First-principles data

crystal; space group; system; functional; remark; result
Ge₁₃C; I4̄m2, No. 119; (001) plane strained biaxially by -2%; PET-OMAD-S (machine-learned potential); -; "elastic strain energy 6.588 meV/atom; average in-plane stress (tensile positive) -2.586 GPa"
VIr₂Rh; P4/mmm, No. 123; (110) plane strained biaxially by +1%; optB88-vdW; without LO-TO splitting; top zone-centre optical mode 206 1/cm